crystal  symmetry  functional  n(0)  high-frequency dielectric constant ε∞  refractive index at a wavelength of 589 nm  double refraction at long wavelengths  birefringence at a wavelength of 589 nm  direct absorption onset at α = 1 μm⁻¹ [eV]
Na3Y3IrO8  R-3m  r2SCAN shifted to the HSE06 gap  1.92  3.67  1.97  0.207  0.295  1.83